DFT results

According to HSE, a cobalt substitutional on silicon (CoSi) in Al3 Fe2 Si1 [#227] (1 in 4) (remark: doubtful) has a substitution energy of -2.29 eV.
According to GGA-PBEsol, Ru substituting for Ta in TaSi2 [P3112] (1 in 9) has a substitution energy of 0.69 eV.